DFT results

Calculations on the Cd<sub>In</sub> defect in bixbyite diindium trioxide (C2-symmetric In site, charge -1) with DFT-HSE06 yield a smallest eigenvalue of the on-site force-constant matrix of Cd of 7.1 eV/Å², an on-site force constant of Cd along the intermediate principal axis of 10.9 eV/Å² and an on-site IFC of Cd (stiffest axis) of 13.3 eV/Å².